DFT results

With r²SCAN, we obtain for an O atom (bonded to 1 Ga and 3 Zn; 2.99 Å from the defect) at interstitial H (charge -1; as H on metal; nearest metals Zn at 1.6 Å, Zn at 1.8 Å, Zn at 3.1 Å, Zn at 3.2 Å and Ga at 3.3 Å) in amorphous GaZnO_x (Ga/Zn = 1/5) (remark: not checked against measurements; a learned potential made the glass; usually not the lowest form at this charge; without the cell's charged background, about 0.2 eV higher per unit of positive charge; with the core hole its sign may differ) an O 1s BE shift (initial state only) vs. mean O BE of the defect-free film of 0.39 eV and an initial-state chemical shift of the O 1s XPS binding energy from the same atom's defect-free value of -0.01 eV.
With r²SCAN, we obtain for an O atom (bonded to 2 Ga and 1 Zn; 1.89 Å from the defect) at interstitial H (charge +1; as a hydroxyl; nearest metals Zn at 2.3 Å, Zn at 2.4 Å, Ga at 2.5 Å, Zn at 2.5 Å and Zn at 2.5 Å) in amorphous GaZnO_x (Ga/Zn = 1/2) (remark: not checked against measurements; a learned potential made the glass; without the cell's charged background, about 0.2 eV higher per unit of positive charge; with the core hole its sign may differ) an O 1s BE shift (initial state only) vs. mean O BE of the defect-free film of 0.21 eV and an initial-state chemical shift of the O 1s XPS binding energy from the same atom's defect-free value of 0.40 eV.
Calculations on an O atom (bonded to 2 In and 1 Zn; 3.59 Å from the defect) at an O vacancy with one H 2.3 Å away (charge -1; as H on metal; the missing O was bonded to 3 In; the metals nearest to the vacant site are In at 1.5 Å, In at 1.9 Å, In at 2.3 Å, In at 3.1 Å and In at 3.5 Å) in amorphous In-Ga-Zn oxide (In:Ga:Zn = 10:1:1) with r²SCAN (remark: not checked against measurements; a learned potential made the glass; it may ionize in a larger cell; metals trap two of the electrons, and in HSE06 such forms are almost never as stable as charge +1; without the cell's charged background, about 0.2 eV higher per unit of positive charge; with the core hole its sign may differ) yield an O 1s BE shift (initial state only) vs. mean O BE of the defect-free film of -0.64 eV and an initial-state chemical shift of the O 1s XPS binding energy from the same atom's defect-free value of -0.14 eV.
Calculations on an O atom (bonded to 1 In and 3 Zn; 2.94 Å from the defect) at an O vacancy holding one H (charge +1; as H on metal; the missing O was bonded to 3 In; nearest metals In at 1.9 Å, In at 2.3 Å, In at 2.6 Å, Zn at 3.3 Å and Zn at 3.3 Å) in amorphous InZnO_x (In/Zn = 1/1) with r²SCAN (remark: not checked against measurements; a learned potential made the glass; includes a lasting rearrangement of the glass; without the cell's charged background, about 0.2 eV higher per unit of positive charge; with the core hole its sign may differ) yield an O 1s BE shift (initial state only) vs. mean O BE of the defect-free film of 0.26 eV and an initial-state chemical shift of the O 1s XPS binding energy from the same atom's defect-free value of -0.02 eV.